First-principles data

HSE06 on r²SCAN geometries predicts that an O atom (bonded to 3 In and 1 Ga; 3.90 Å from the defect) at an O vacancy (charge +2; the missing O was bonded to 3 In and 1 Ga; nearest metals Ga at 2.1 Å, In at 2.3 Å, In at 2.6 Å, In at 2.6 Å and Ga at 3.3 Å) in low-density amorphous structure of InGaZnO4 at 5.53 grams per cubic centimetre (remark: such values missed their lab check; a learned potential made the glass; includes a lasting rearrangement of the glass; the sign means little, as η is near 1) has a ¹⁷O NMR quadrupolar coupling parameter C_Q of -2.07 MHz.